Computed values

compound	symmetry	theory	CIELAB lightness L*	CIELAB a*	b* coordinate in CIELAB colour space	CIELAB chroma C*
GaMn₂C	R3m, #160	r2SCAN	78	1	5	6
Al₂ZnCa₂	C2/m, #12	r2SCAN	81	1	5	5
IrRh₄Mg	C2/m, #12	r2SCAN	89	1	2	2
Hf5CuSn3	P63/mcm	r2SCAN	74	-2	1	2